Crystal & Symmetry & System & Theory & Remark & Result \\
\hline
breaking of the Sc-O bond in a cluster model of Sc₂O₃, Sc(OH)F(H₂O)-OSc(OH)₂(H₂O), on reaction with HF in the aqueous phase & - & 3 further explicit waters, etchant at 1 mol/L, a path on which the metal first binds the new group & LC-ωPBE-D3(BJ)/SMD//B3LYP-D4 & this method missed its lab check; the metal has fewer neighbors than in many solids, so may react far more easily than its film; the metal may hold too few waters; ωB97M-V's barriers on metals are below measured ones; forms with a further bridge, which can be much lower, were left out & ΔG‡(25 °C, largest rise from reactants or any earlier minimum) 45.4 kJ mol⁻¹; decadic logarithm of the Eyring–Polanyi rate per bond in s⁻¹ at 25 °C with etchant at 1 mol dm⁻³ 4.8 \\
(2×1)-reconstructed Si(100) surface with each dimer atom capped by a single I & - & etch step (*Si)2(*SiI)SiI + HCl(g) → (*Si)2SiICl + *SiHI (HCl breaking the Si-Si dimer bond), 1.18 nm² cell & transition-state theory on HSE06-D3(BJ)//r2SCAN+rVV10 & r2SCAN+rVV10 missed its lab check on barriers; includes the strain of a crowded layer & base-10 logarithm of the reaction rate in s⁻¹ per unoccupied site, starting from the gaseous reactant at 1 Torr and 25 °C -37.7; base-10 logarithm of the reaction rate in s⁻¹ per unoccupied site, starting from the gaseous reactant at 1 Torr and 250 °C -20.4; base-10 logarithm of the reaction rate in s⁻¹ per unoccupied site, starting from the gaseous reactant at 1 Torr and 600 °C -11.1; log10 of the rate constant in s⁻¹ for reaction from the adsorbed state at 25 °C -32.5; log10 of the rate constant in s⁻¹ for reaction from the adsorbed state at 250 °C -13.8 \\
cubic BAs & - & Hf atom occupying a B lattice site (HfB), charge -1, Hf relaxed off the site, like an interstitial beside a vacancy, no free-carrier scattering, 1e20 defects/cm³ & HSE06 (partly with r2SCAN force constants) + T-matrix and Boltzmann transport & the same calculation in r2SCAN missed its lab check on dopants that give free carriers; rough, as its electronic state depends on the k-points; rough, as a distortion around the defect is nearly unstable & average mass-only phonon-defect scattering rate at 1.5 THz 1.6 ns⁻¹; average mass-only phonon-defect scattering rate at 2 THz 7.8 ns⁻¹; average mass-only phonon-defect scattering rate at 3 THz 200 ns⁻¹; average mass-only phonon-defect scattering rate at 4 THz 100 ns⁻¹; average mass-only phonon-defect scattering rate at 6 THz 41 ns⁻¹; average mass-only phonon-defect scattering rate at 8 THz 67 ns⁻¹ \\
MoP & P6̄m2 & vacancy-assisted Li migration, on Mo's site, paired with a vacancy of Mo & RPBE on r2SCAN geometries & not checked against measurements; a structure wasn't relaxed in its final electronic state & solute–vacancy binding energy (positive = attractive) 0.13 eV \\
amorphous Ga-Zn oxide (Ga:Zn = 1:2) & - & Zn atom (neighbours O at 1.89, 1.92, 1.98 and 2.06 Å; nearest metal Zn at 3.00 Å; 2.43 Å from the defect) at interstitial H (charge +1; as a hydroxyl; nearest metals Ga at 2.3 Å, Zn at 2.4 Å, Ga at 2.4 Å, Ga at 2.6 Å and Zn at 2.7 Å) & HSE06 on r2SCAN geometries & such values missed their lab check; a learned potential made the glass & C_Q(⁶⁷Zn) 22.0 MHz; EFG tensor asymmetry 0.82 \\
In-Zn-O in the amorphous phase (In:Zn at. ratio 1:3) & - & O atom (neighbours Zn at 1.97 Å (which has 4 O), Zn at 2.00 Å (4 O), Zn at 2.03 Å (4 O), Zn at 2.15 Å (4 O); 2.53 Å from the defect) at an O vacancy (charge +2; the missing O was bonded to 4 Zn; nearest metals Zn at 2.2 Å, Zn at 2.4 Å, Zn at 2.5 Å, Zn at 2.8 Å and Zn at 3.5 Å) & HSE06 on r2SCAN geometries & such values missed their lab check; a learned potential made the glass & ¹⁷O C_Q -2.20 MHz; EFG tensor asymmetry 0.64 \\
the reaction AlCl3* → AlCl2* + Cl* on Al-terminated Ni2Al3(10-11) & - & - & harmonic transition-state theory on optB88-vdW//rev-vdW-DF2 & the same calculation in rev-vdW-DF2 missed its lab check on barriers & log10 of the forward rate coefficient in s⁻¹ at 200 °C 7.8; log10 of the forward rate coefficient in s⁻¹ at 300 °C 8.7; log10 of the forward rate coefficient in s⁻¹ at 400 °C 9.4; log10 of the reverse rate constant in s⁻¹ at 300 °C, per site at unit coverages 9.2; reactive sticking coefficient at 300 °C (log10) 0.0 \\
zinc-blende CdTe & F4̄3m & Ta atom occupying a Cd lattice site (TaCd), in the growth that favours it most, with chemical potentials relative to the elements of -0.09 eV for Ta and -0.4 eV for Cd & r2SCAN+rVV10 with HSE06 band edges & not checked against measurements & energy of formation for net charge +3 with the electron chemical potential at the VBM 0.60 eV; energy of formation for net charge +2 with the electron chemical potential at the VBM 0.81 eV; energy of formation for net charge +1 with the electron chemical potential at the VBM 1.27 eV; formation energy (EF = Eg/2) 2.06 eV \\
gaseous NbF4(OiPr)⁻ & - & doublet, anion of: tetrafluoro(isopropoxo)niobium & ωB97X-D3(BJ) & - & θ_max(F–Nb–O) 113 deg \\
BN & F4̄3m & Mg-Be pair (MgB–BeB), charge -1, spin 1/2, about Cs symmetry, nucleus: N with 4 B at 1.54 to 1.57 Å, 2.31 Å from the atom with the most spin, mean of 2 alike & r2SCAN on HSE06 geometries & - & CQ(¹⁴N) 0.38 MHz; site spin magnetisation (Voronoi-cell integration) 0.057 electrons \\
wurtzite AlN & P6₃mc & Y-C pair (YAl–CN), charge 0, spin 1/2, about C3v symmetry, nucleus: C with 3 Al at 1.94 Å and 1 Y at 2.22 Å, part of the defect and with the most spin & PBEsol on HSE06 geometries & - & isotropic ¹³C hyperfine coupling constant 44.6 MHz; b(¹³C) (where A∥ = a + 2b) 56.7 MHz; site spin magnetisation (Voronoi-cell integration) 0.636 electrons \\
hexagonal La₂O₃ & - & vacancy-Y pair (VO–YLa), charge +1, spin 1/2, on the O site with 6 La at a mean 2.73 Å, about Cs symmetry, nucleus: La with 7 O at 2.35 to 2.78 Å, 6.14 Å from the atom with the most spin, mean of 2 alike & PBEsol on HSE06 geometries & the isotropic part lacks core polarization & ¹³⁹La isotropic hyperfine coupling constant 15.1 MHz; ¹³⁹La dipolar hyperfine term A_dip (A∥ = A_iso + 2A_dip) 0.18 MHz \\
MoSi₂ & I4/mmm & vacancy-assisted Co migration, on Mo's site, paired with a vacancy of Mo & DFT-r2SCAN & this method missed its lab check; may not be converged with the cell's size; an upper bound; a lower path may be missing & extrinsic diffusion activation energy (fixed vacancy concentration) 6.20 eV \\
zinc blende GaN with Sr on 4.17% of the cation sites and Ge on 4.17% of the cation sites & - & stress-free, one quasi-random Ga44Sr2Ge2N48 cell & r2SCAN+rVV10 & the same calculation in HSE06 missed its lab check & calculated bandgap (counting any defect levels) 1.28 eV \\
Pd5 cluster on Rh(111) & - & lowest form found, unreacted with the surface & DFT-PBEsol & the same calculation in r2SCAN+rVV10 missed its lab check & Eb = [n E_adatom/slab − E_cluster/slab − (n − 1) E_slab]/n 0.42 eV; per-atom energy with the bulk metal as zero 0.31 eV; average binding energy per atom of the supported cluster, free-atom reference (positive = bound) 4.14 eV; energy cost of dividing into two surface-bound clusters with 3 and 2 atoms 0.93 eV \\
gaseous NbH & - & name: niobium monohydride & binary-encounter-Bethe (BEB) theory on G0W0 levels//ωB97X-D3(BJ) & not checked against measurements & total electron-impact ionization cross section Q_ion(50 eV) 8.10 Å²; total electron-impact ionization cross section Q_ion(70 eV) 7.89 Å²; total electron-impact ionization cross section Q_ion(100 eV) 7.26 Å²; total electron-impact ionization cross section Q_ion(200 eV) 5.40 Å²; total electron-impact ionization cross section Q_ion(500 eV) 3.04 Å²; total electron-impact ionization cross section Q_ion(1000 eV) 1.81 Å² \\